First-principles data

Task: estimate the r²SCAN result for ScNbO4 in Cmc21 (+1.6% biaxial strain in the (001) plane) (remark: without LO-TO splitting).
Answer: top optical phonon 946 cm⁻¹

Task: estimate the PET-OMat-S (machine-learned potential) result for orthorhombic CoPtMn in Imm2 (remark: without LO-TO splitting).
Answer: top optical phonon 247 cm⁻¹